First-principles data

Q: What does r2SCAN with HSE06's shift give for glassy Sb<sub>41</sub>Se<sub>32</sub>Ge<sub>27</sub> (remark: a learned potential made the glass; this method failed a lab check: Tauc gap, between like materials)?
A: The calculated optical band gap (Tauc) is 0.407 eV.

Task: estimate the r2SCAN with HSE06's shift result for glassy Te<sub>61</sub>Sb<sub>39</sub> (remark: a learned potential made the glass; this method failed a lab check: Tauc gap, between like materials).
Answer: calculated optical band gap (Tauc) 0.679 eV